First-principles data

Q: What does LAK on r2SCAN geometries give for Al-doped Si3Ge (P-4m2, 2.08% of Si sites substituted, 7.5×10²⁰ cm⁻³) (ordered alloy, periodic array of neutral dopants, site beside 2 Si and 2 Ge, at the undoped r2SCAN lattice, site symmetry mm2, no spin-orbit coupling) (remark: the same calculation in HSE06 missed its lab check; another form is close in energy, and other methods may prefer it)?
A: The m_opt (pristine host, rigid-band model, equal hole density) is 0.359 m_0 and the unscreened plasma energy of the undoped host in the rigid-band approximation at the same hole concentration is 1.70 eV.

Q: What does PBEsol + Boltzmann transport with a constant mean free path give for BaPt2 (space group Fd-3m) (r2SCAN structure) (remark: not checked against measurements)?
A: The [ρ(B) − ρ(0)]/ρ(0) (orbital, B ⊥ J, mean of three axes, Bλ = 100 T nm) is 1.2 %, the [ρ(B) − ρ(0)]/ρ(0) (orbital, B ⊥ J, mean of three axes, Bλ = 1000 T nm) is 67 %, the three-axis-averaged longitudinal orbital magnetoresistance at Bλ = 100 T·nm is 0.48 % and the three-axis-averaged longitudinal orbital magnetoresistance at Bλ = 1000 T·nm is 16 %.

Task: estimate the rev-vdW-DF2 result for the elementary step Ti(N(CH3)2)2Cl2* + AlI2* → Ti(N(CH3)2)2Cl* + AlClI2* over the Al-terminated (110) surface of Al3Ti (remark: further bonds break past the saddle).
Answer: length of the breaking Ti-Cl bond in the transition state 3.41 Å, Cl···Al distance in the TS geometry (bond making) 2.40 Å, magnitude of the imaginary frequency at the transition state in the rigid-slab approximation 56 cm^-1, transition-state net Bader charge of the adsorbate -2.21 e and ZPE correction to the forward barrier -0.03 eV

Q: What does r2SCAN meta-GGA give for a Ga atom (neighbours O at 1.84, 1.84 and 1.89 Å; nearest metal Zn at 2.91 Å; 1.83 Å from the defect) with the most spin in its sphere at an O vacancy (charge +1; the missing O was bonded to 2 Ga and 2 Zn; nearest metals Ga at 1.8 Å, Ga at 1.9 Å, Zn at 2.5 Å, Zn at 2.7 Å and Zn at 3.3 Å) in a-In–Ga–Zn–O with cation ratio In:Ga:Zn = 1:1:4 (remark: not checked against measurements; a learned potential made the glass; it may ionize in a larger cell; this method's Ga and In couplings were 30 to 70% too small in two measured radicals; the isotropic part lacks core polarization; this form is never the stable one in HSE06)?
A: The ⁶⁹Ga Fermi-contact hyperfine constant is 1947 MHz, the smallest-magnitude principal component of the ⁶⁹Ga HFC tensor is 1890 MHz, the principal value of A(⁶⁹Ga) with the second-largest magnitude is 1893 MHz and the largest-magnitude principal value of the ⁶⁹Ga hyperfine tensor is 2058 MHz.